Calculated properties

1. a-SiO2 surface at a free OH coverage of 1.4 per nm², recoil ejection of Si(OH) from the surface, simulated at 0 K in a 1.45 nm² cell, one trajectory: Si(OH) (3 Si-O bonds to the surface, Si 1.05 Å below the highest atom) kicked as a whole along the outward normal with 20.29 eV, the departing fragment being the kicked atoms plus any ligands held on them, less any that have broken away: r²SCAN molecular dynamics (remark: a learned potential made the glass) greatest force pulling the departing fragment back 8.76 eV/Å, rise of the departing fragment at the greatest force 1.76 Å